{"compound": "CdSe", "space_group": "R3m", "experiment": "CdSe (phase not stated): band gap = 1.8 eV (bulk value)", "method": "r²SCAN0", "calculated electronic band gap [eV]": 2.47}
{"compound": "ordered In₀.₅Al₀.₅Sb", "space_group": "R3m", "method": "PBEsol", "E − E(P4̄m2) [meV per atom]": 5.41}
{"compound": "CsBrF", "space_group": "I4/mmm", "method": "DD-r²SCANH", "calculated electronic band gap [eV]": 5.79}
{"compound": "TiCu₂Ge", "space_group": "P4/mmm", "method": "HSE06", "bulk modulus [GPa]": 130}
{"compound": "BaLaZn₂Si₂", "space_group": "P3̄m1", "system": "+2% biaxial strain in the (0001) plane, other dimensions held", "method": "sX-LDA", "calculated electronic band gap [eV]": 0.00}
{"compound": "ordered AlP₀.₆As₀.₄", "space_group": "C2", "method": "AM05", "volume per atom [Å³ per atom]": 21.5}
{"compound": "CuCNSe", "space_group": "R3m", "method": "TASK", "average electron effective mass [m₀]": 1.24}
{"compound": "MgZrZn", "space_group": "P4/nmm", "system": "+1.2% biaxial strain in the (001) plane", "method": "HSE06", "density of states within about 0.2 eV of the Fermi energy [states/eV per atom]": 0.491, "energy relative to the unstrained structure [meV per atom]": 2.072, "direction-averaged in-plane stress σip (positive for tension) [GPa]": 1.158}
{"compound": "ordered In₀.₂₅Ga₀.₇₅As₀.₅Sb₀.₂₅P₀.₂₅", "space_group": "Pm", "method": "PBEsol", "volume per atom [Å³ per atom]": 24.8}
{"compound": "Al₆PAs₅", "space_group": "P4̄m2", "system": "at 2 GPa", "method": "GFN1-xTB (tight binding)", "volume per atom [Å³ per atom]": 21.0}
{"compound": "FePd₃", "space_group": "P4/mmm", "method": "LDA", "volume per atom [Å³ per atom]": 13.6}
{"compound": "Ti2PtNiGe2", "space_group": "R3m", "system": "+1% uniaxial strain along [0001]", "method": "r2SCAN", "remark": "without LO-TO splitting", "highest-frequency Γ mode without LO–TO splitting [1/cm]": 295}
{"compound": "KAg2SbSe4", "space_group": "I-42m", "system": "+0.5% biaxial strain in the (100) plane", "method": "PBEsol", "remark": "without LO-TO splitting", "highest-frequency Γ mode without LO–TO splitting [1/cm]": 239}
{"compound": "HfPtGa", "space_group": "P6₃/mmc", "method": "PBEsol", "bulk modulus [GPa]": 173}
{"compound": "CSi₁₃", "space_group": "R3m", "method": "PET-OMat-S (machine-learned potential)", "bulk modulus [GPa]": 91}
{"compound": "Ga₂Sc₂BN₅", "space_group": "Imm2", "method": "MACE-MPA-0 (machine-learned potential)", "enthalpy of formation [eV atom⁻¹]": -0.79}
{"compound": "K2HgTe", "space_group": "Fm-3m", "method": "PET-OMat-S (machine-learned potential)", "longitudinal sound velocity vl (polycrystalline) [km/s]": 2.416, "transverse sound velocity vt of the polycrystalline aggregate [km/s]": 1.422, "Debye characteristic temperature from elastic data [K]": 140.6}
{"compound": "Cu₂CdSiS₄", "space_group": "I4̄2m", "method": "r2SCAN", "remark": "without LO-TO splitting", "highest-frequency Γ mode without LO–TO splitting [1/cm]": 506}
{"compound": "Zr₂PdSb₃", "space_group": "P4̄m2", "method": "SCAN", "volume per atom [Å³ per atom]": 22.1}
{"compound": "Pd2Au3In3", "space_group": "P-62m", "method": "PET-OMat-S (machine-learned potential)", "bulk modulus [GPa]": 103}
{"compound": "1T-HfSe2", "space_group": "P-3m1", "experiment": "a = 3.733, c = 6.146 Å (C6), density = 7.46 g/cm³", "method": "r²SCAN+D3(BJ)", "unit-cell edge length a [angstrom]": 3.744, "c [angstrom]": 6.199, "theoretical density [g/cm3]": 7.425, "mean distance to the closest neighbouring atom [angstrom]": 2.662, "shortest center-to-vertex distance in the Hf coordination polyhedron [angstrom]": 2.662, "maximum first-shell Hf–neighbour separation r_max [angstrom]": 2.662}
{"compound": "BeIn₂SnAs₂P₂", "space_group": "C2", "system": "at 2 GPa", "method": "r2SCAN", "remark": "without LO-TO splitting", "highest-frequency Γ mode without LO–TO splitting [1/cm]": 548}
{"compound": "ordered Ta₀.₅Nb₀.₅W₄Mo", "space_group": "P1̄", "method": "PBEsol", "longitudinal sound velocity vl (polycrystalline) [km/s]": 5.314, "transverse sound velocity vt of the polycrystalline aggregate [km/s]": 2.848, "Debye characteristic temperature from elastic data [K]": 376.7}
{"compound": "Cu₆SnSb", "space_group": "Fm3̄m", "system": "on the lattice of Rh6SnSb", "method": "PBEsol", "electron-phonon resistivity at 300 K [micro-ohm cm]": 10.4}
{"compound": "Zn₂SiO₄", "space_group": "I4̄2m", "system": "at 12 GPa", "experiment": "Zn2SiO4 (willemite, R-3) at ambient pressure: band gap = 5.4 eV", "method": "PBEsol+D3(BJ)", "calculated lowest direct band-gap energy E_dir [eV]": 3.506}
{"compound": "NiPtCu₈", "space_group": "P4/m", "method": "BEEF-vdW", "density of states within about 0.4 eV of the Fermi energy [states/eV per atom]": 0.472, "excess enthalpy over a mechanical mixture of I4/m PtCu₄ and I4/m NiCu₄ [meV per atom]": 3.466}
{"compound": "Rb₂SeSO₅", "space_group": "P1", "method": "PBEsol", "Debye characteristic temperature from elastic data [K]": 170.7}
{"compound": "Ba₂AgAuO₄", "space_group": "C2/m", "method": "CAM-B3LYP", "bulk modulus [GPa]": 80}
{"compound": "RhZn₂Ga", "space_group": "P4/mmm", "method": "HSE06", "remark": "doubtful: it includes the strain energy of another functional's geometry", "enthalpy of formation [eV atom⁻¹]": -0.42}
{"compound": "Nb₃Pd", "space_group": "Pm3̄n", "method": "BEEF-vdW", "volume per atom [Å³ per atom]": 17.6}
{"compound": "Ca₂ScSe₃", "space_group": "Immm", "method": "PET-OMAD-S (machine-learned potential)", "lowest optical phonon frequency at Γ (imaginary shown as negative) [1/cm]": 99.96}
{"compound": "Sr₃Ti₂SnO₉", "space_group": "P3̄m1", "system": "-1.2% uniaxial strain along [11-20]", "method": "rigid-ion Morse (force field)", "volume per atom [Å³ per atom]": 12.4}